Calculated properties

Task: estimate the TASK result for oxygen vacancy (V_O) close to the interface between amorphous HfO2 and amorphous In2O3 (distance to interface 1 = 6.5 Å, in a-In2O3, In coordination number 4) (remark: one site in one model; one charge is only metastable; the glass itself may hold the carrier; a charge may be bound only by the small cell; a lower structure may be missing; the same calculation in HSE06 missed its lab check).
Answer: defect level (+2/+1) above E_V of a-In2O3 2.17 eV